DFT results

bixbyite diindium trioxide (Ia-3, no. 206), V<sub>In</sub>–Ga<sub>In</sub>, on the In site with 6 O neighbours at a mean 2.19 Å and the In site with 6 O neighbours at a mean 2.19 Å, net spin 2 μB at charge +1 and 1 μB at charge 0 / DD-r2SCAN (remark: the same atoms are lower as another defect; such barriers missed their lab check, and real ones can be far lower) / classical e⁻ capture barrier (CCD curve crossing, q<sub>initial</sub> = +1): 0.18 eV / non-radiative electron-capture barrier by Marcus theory, starting from charge state +1: 0.22 eV
zinc-blende cadmium(II) telluride, point defect Ge<sub>Cd</sub>, net spin 0 μB at charge +2 and 1 μB at charge +1 / DFT-HSE06 (remark: from an extrapolated curve; such barriers missed their lab check, and real ones can be far lower) / classical e⁻ capture barrier (CCD curve crossing, q<sub>initial</sub> = +2): 0.26 eV